| Formula | System | Method | Remark | Result |
|---|---|---|---|---|
| pristine TiN(100) | bis(ethylcyclopentadienyl)ruthenium adsorbed on a full inhibitor layer of (dimethylamino)dimethyl(octyl)silane (bound by SiMe2(nOct)(NMe2) → SiC12H28N* + ½ H2; 1.1 per nm²), less one molecule per cell,, cell footprint 1.78 nm² | r2SCAN+rVV10 | not checked against measurements; its electronic state is in doubt | energy of molecular adsorption, with negative values meaning bound -1.28 eV |
| a-Al$_{2}$O$_{3}$ with 7.2 OH nm⁻², bearing O-Ru(C$_{5}$H$_{5}$)* from O-H* + RuCp2 → O-Ru(C$_{5}$H$_{5}$)* + CpH | reaction Ru(C5H5)* + H2 → RuH(C5H5)* + H* (with that H on an atom that held the fragment), cell footprint 1.11 nm² | HSE06-D3(BJ)//r2SCAN+rVV10 | not checked against measurements; one patch of a glass that a learned potential made; the slab has a lower form | ΔE‡ relative to the separated reactants 0.82 eV; energy of the adsorbed products relative to the separated reactants 0.03 eV |
| SiO$_{2}$(101) (α-cristobalite, 4.9 single SiOH/nm²) | Mo(CO)6 adsorbed, cell footprint 1.63 nm² | r2SCAN+rVV10 | not checked against measurements | energy of molecular adsorption, with negative values meaning bound -0.55 eV |
| Cu(111) (clean surface) | reaction HfCl4 → HfCl3* + Cl* at a full inhibitor layer of acetic acid (bound by AcOH → C2H3O2* + ½ H2; 6.7 per nm²), 1.48 nm² supercell, gas pressure 10 Pa | transition-state theory on rev-vdW-DF2//r2SCAN+rVV10 | not checked against measurements; from a constrained structure, not a true saddle; the inhibitors move aside, over an unknown barrier; the top may be a constrained point on the way into the layer; with estimated vibrations | log10(k$_{rev}$/s⁻¹) at 250 °C 0.5 |
| bare NiSi(010) surface, indexed in Pnma with b as the shortest axis | reaction Hf(NMe2)4 → Hf(NMe2)3* + NMe2* (Hf(NMe2)4 = tetrakis(dimethylamido)hafnium) at a full inhibitor layer of butanethiol (bound by BuSH → C4H9S* + H*; 4.4 per nm²), less one molecule per cell,, cell footprint 1.13 nm² | optB88-vdW//r2SCAN+rVV10 | not checked against measurements; crowded by its periodic images; from a constrained structure, not a true saddle; the reference layer relaxed to a lower form; the slab has a lower form | activation energy E$_{a}$ referenced to the adsorbed state 3.64 eV |
| a-HfO$_{2}$ with a surface OH coverage of 6.7 per nm² | reaction O-H* + Hf(NO3)4 → O-Hf(NO3)3* + HNO3 at a full inhibitor layer of bis(dimethylamino)dimethylsilane (bound by SiMe2(NMe2)2 + H* → SiC4H12N* + C2H7N; 1.7 per nm²), cell footprint 1.19 nm² | HSE06-D3(BJ)//r2SCAN+rVV10 | not checked against measurements; an unconfirmed saddle; one patch of a glass that a learned potential made | ΔE‡ relative to the separated reactants -0.84 eV; transition-state energy difference between the inhibited and uninhibited surfaces (inhibited − uninhibited, each at its best site) 0.65 eV |
| Ru(0001) with 1 ML of H in fcc hollow sites | reaction RuCp2 → C10H9Ru* + H* (by C-H scission; RuCp2 = bis(cyclopentadienyl)ruthenium), cell footprint 1.01 nm² | optB88-vdW//r2SCAN+rVV10 | not checked against measurements | E(adsorbed products) − E(separated reactants), with the surface annealed 0.63 eV |
| bare Mo(110) | reaction Ru(cymene)(chd) → Ru(chd)* + cymene* (Ru(cymene)(chd) = (1,3-cyclohexadiene)(p-cymene)ruthenium), 1.12 nm² cell | RPBE//r2SCAN+rVV10 | r2SCAN+rVV10 missed its lab check on barriers; a higher saddle may lie on the way; crowded by its periodic images; the adsorbed molecule has a nearly broken bond | activation energy E$_{a}$ referenced to the adsorbed state 1.22 eV |